Q: What does r²SCAN give for tetragonal HgCoC4N4Se4 (space group I-4, No. 82) (remark: doubtful: it relaxed to a cell whose proportions differ from the given one's by over 8%)?
A: The mh* (harmonic average over directions) is 2.938 m0 and the max. atomic spin moment ms is 2.479 μ_B.

Task: estimate the HSE06 result for Al2NP (space group R3m) (at 2 GPa).
Answer: average volume per atom 14.7 Å3/atom

Task: estimate the LDA result for monoclinic PdPtB (space group Cm, No. 8) (remark: doubtful: it includes the strain energy of another functional's geometry).
Answer: ΔE vs. Pmn21 order 0.393 meV/atom

Q: What does MGGAC give for trigonal NiAgB2F8 (space group P-3m1, No. 164)?
A: The net magnetization is 0.11 μB/atom.

Q: What does GFN1-xTB (tight binding) give for V6C3P (space group R3)?
A: The VRH shear modulus G is 50.81 GPa, the modulus of elasticity (Hill average) is 136.8 GPa, the C11 is 211.7 GPa, the C12 is 120.6 GPa, the C13 is 114.2 GPa and the C33 is 208.1 GPa.

Q: What does PBEsol give for Hf3ZrCN2 (space group R3m)?
A: The heat of formation is -1.41 eV per atom.

Task: estimate the r²SCAN result for orthorhombic In2Se (space group Fmm2, No. 42) (at 6 GPa).
Answer: density of states within about 0.2 eV of the Fermi energy 0.283 states/eV per atom and ⟨vF⟩ 10.98 10⁵ m/s

Q: What does PBEsol give for UPt2Ge2 (space group P4/nmm)?
A: The average volume per atom is 18.1 Å3/atom.